Computed values

Within revPBE+D3, a 2D form of ordered Sb₂S₁.₅Te₁.₅ (space group Cm, No. 8) (1 monolayer) (remark: doubtful: it includes the strain energy of another functional's geometry) is found to have a ΔE_f of -0.10 eV atom⁻¹.

Within PBEsol, the (11-20) surface of In3AlP4 (space group P3m1) (4.1 Å film) is found to have an average distance from each atom to its closest neighbor of 2.415 Å, a slab thickness between the outermost nuclei of 2.596 Å and a shortest interatomic distance of 2.305 Å.